Simulation summary

Task: estimate the DFT (r2SCAN) result for SrVO2H [P4/mmm].
Answer: formation energy -2.31 eV per atom

Q: What does MS1 give for ZnPb4SeTe4 [Imm2] (remark: doubtful: it includes the strain energy of another functional's geometry)?
A: The formation energy is -0.21 eV per atom.

Task: estimate the DFT (LDA) result for WMn2AlB4 [Pmmm].
Answer: formation energy -0.40 eV per atom

Task: estimate the r2SCAN+rVV10 result for YCoC [P42/mmc].
Answer: formation energy -0.40 eV per atom

Q: What does DFT (LDA) give for the platinum selenide Pt2Se3 [Cmcm] (remark: doubtful: it includes the strain energy of another functional's geometry)?
A: The formation energy is -0.19 eV per atom.

Task: estimate the rev-vdW-DF2 result for the molybdenum platinum sulfide MoPt3S8 [C2/m].
Answer: formation energy -0.47 eV per atom

Task: estimate the DFT (r2SCAN) result for the rubidium osmium ruthenium fluoride Rb2OsRuF12 [C2] (remark: doubtful: it includes the strain energy of another functional's geometry).
Answer: formation energy -2.14 eV per atom

Task: estimate the hybrid DFT (HSE06) result for the platinum gold telluride Pt2AuTe6 [P-31m].
Answer: formation energy -0.33 eV per atom

Q: What does PET-OMat-S (machine-learned potential) give for the manganese cobalt copper telluride MnCoCu2Te4 [P-42m]?
A: The formation energy is -0.09 eV per atom.

Q: What does SevenNet-l3i5+D3(BJ) (machine-learned potential) give for the rubidium lanthanum yttrium oxide Rb2LaYO4 [P2/m]?
A: The formation energy is -2.75 eV per atom.

As measured, PuS (Fm-3m) has a formation enthalpy of -105 kcal/mol (298 K).
Task: estimate the DFT (LDA) result for B2 PuS.
Answer: formation energy -1.64 eV per atom

Q: What does N12 give for Y2Pt3PdCd2 intermetallic [P3m1]?
A: The formation energy is -0.76 eV per atom.

Task: estimate the DFT (r2SCAN) result for Al7P4Sb3 [R3].
Answer: formation energy -0.49 eV per atom

Task: estimate the r2SCAN+rVV10 result for Hf2TiSe4Te2 [Cm] (remark: doubtful: it includes the strain energy of another functional's geometry).
Answer: formation energy -1.28 eV per atom

Q: What does DFT (LDA) give for K2Sb2TeSe3 [P1] (remark: doubtful: it includes the strain energy of another functional's geometry)?
A: The formation energy is -0.62 eV per atom.

Q: What does DFT (r2SCAN) give for In5GaP4Sb2 [Cm]?
A: The formation energy is -0.28 eV per atom.